{"compound": "Fe", "system": "thin (111)-oriented layer, about 8 Å thick", "method": "DFT (PBEsol)", "remark": "doubtful", "vacuum work function [eV]": 5.3}
{"compound": "trigonal Ge2 Si1 Sn3", "space_group": "#156", "system": "N_Si center, 1 in 4", "method": "DFT (PBE)", "average DOS within approximately ±0.4 eV of the Fermi level [states/eV per atom]": 0.195}